DFT results

crystal  theory  remark  E_th (thermochemical, 0 K) [eV]
Cr⁺ + PF3 + 2e⁻ product channel in the electron ionization of gas-phase Cr(PF3)  PBE0-D3(BJ)//ωB97X-D3(BJ)  not checked against measurements  7.18